Calculated properties

## aluminum antimonide (F-43m), H<sub>i</sub>, +1 charge state, 1 × 10²⁰ defects per cm³, at 300 K within the relaxation time approximation, excluding scattering by free carriers
r²SCAN + T-matrix and Boltzmann transport results
remark: this method missed its lab check on dopants that give free carriers; the defect's scattering is probably a little low; rough, as an atom is too loosely held to be harmonic
phonon frequency (below which 50% of the heat is carried): 1.5 THz
phonon mean free path (below which 50% of the heat is carried): 250 nm

## Si(001)-2×1 with the top layer replaced by Ge, H-covered elsewhere, loss peak (mostly the symmetric Si-H stretch of SiH2 bonded to two Ge) in the infrared difference spectrum (after less before, reacting groups only, field normal to the surface, 20 cm-1 line width) of the step SiH2* → Si* + H2(g) (bridging the two atoms of one dimer (Ge and Ge)), 2.4 nm² supercell
r²SCAN+rVV10 results
remark: the product may have lower forms
harmonic wavenumber: 2197 cm-1

## (2×1)-reconstructed Ge(100) surface with each dimer atom capped by a single H, etch step (*Ge)2(*GeH)Ge(OCH3) + HF(g) → (*Ge)2GeF(OCH3) + *GeH2 (HF breaking the Ge-Ge dimer bond), 1.28 nm² supercell
transition-state theory on HSE06-D3(BJ)//r²SCAN+rVV10 with a ωB97M-V cluster correction results
remark: r2SCAN+rVV10 missed its lab check on barriers
log10 of the rate of crossing the barrier in s⁻¹ (from the gas at 1 Torr, per free site, 25 °C): -15.3
log10 of the rate of crossing the barrier in s⁻¹ (from the gas at 1 Torr, per free site, 250 °C): -7.3
log10 of the rate of crossing the barrier in s⁻¹ (from the gas at 1 Torr, per free site, 600 °C): -2.9
log10 of the rate constant of crossing the barrier in s⁻¹ (from the adsorbed state, 25 °C): -13.9
log10 of the rate constant of crossing the barrier in s⁻¹ (from the adsorbed state, 250 °C): -2.3
log10 of the rate constant of crossing the barrier in s⁻¹ (from the adsorbed state, 600 °C): 3.9

## α-cristobalite SiO<sub>2</sub>(101) with 4.9 Q³ silanols/nm², Cl atom (in ClHO2V; bonded to V) of the adsorbed product of the step O-VOCl2* + H2O → O-VOCl(OH)* + HCl (earlier: VOCl3 binds at O-H and loses Cl as HCl), coverage = 0.61/nm2
r²SCAN ΔSCF on r²SCAN+rVV10 geometries results
remark: its lab check passed, but had no case like this; the product may have lower forms
core-level Cl 2p3/2 binding energy (from the vacuum level of the adsorbate-free surface, calibrated to one measured line): 205.10 eV

## cyclo[CH(SiCl)CHCHCHCH] adsorbed on Si/Ti-terminated Ti5Si3(0001)
rev-vdW-DF2 results
remark: the program warned about an electronic state; some starts fell apart, so it may be short-lived
Si-C bond length within the adsorbate: 1.94 Å
longest C-C bond length within the adsorbate: 1.56 Å

## hydroxylated monoclinic (-111) HfO<sub>2</sub> with surface densities of 2.3 × 10¹⁴ cm⁻² terminal OH, 2.3 × 10¹⁴ cm⁻² bridging OH and 2.3 × 10¹⁴ cm⁻² H<sub>2</sub>O, F atom (bonded to Mo; one of 2 alike) of intact adsorbed MoF6, coverage = 0.76/nm2
r²SCAN on r²SCAN+rVV10 geometries results
remark: a bond of the surface opens
Bader charge of F (ground state): -0.55 e
range of the initial-state F 1s shifts over the like atoms (highest less lowest): 0.17 eV

## MoO<sub>2</sub>F<sub>2</sub>* dissociation to MoOF<sub>2</sub>* + O* on C<sub>2</sub>H<sub>5</sub>/Mo(110) with 3.6 C<sub>2</sub>H<sub>5</sub> species/nm², 1.12 nm² surface supercell
optB88-vdW//rev-vdW-DF2 results
remark: the same calculation in rev-vdW-DF2 missed its lab check on clean surfaces' barriers; the layer rearranges into a higher form than its reference, and a lower one may exist
activation barrier from the adsorbed reactant: 0.30 eV
energy of the transition state relative to the gas-phase reactant: -3.75 eV

## amorphous Ga-Zn-O with Ga:Zn = 5:1, O atom (neighbours Ga at 1.82 Å (which has 4 O), Ga at 1.95 Å (5 O), Ga at 1.96 Å (4 O); 3.38 Å from the defect) at an O vacancy holding one H (charge -1; as H on metal; the missing O was bonded to 2 Ga and 1 Zn; nearest metals Ga at 1.6 Å, Ga at 1.6 Å, Zn at 2.3 Å, Ga at 2.9 Å and Ga at 3.1 Å)
HSE06 ΔSCF on r²SCAN geometries results
remark: not checked against measurements; a learned potential made the glass; metals trap two of the electrons; without the cell's charged background, about 0.2 eV higher per unit of positive charge
core-level O 1s binding-energy shift (relative to its element's mean in the defect-free film): -0.10 eV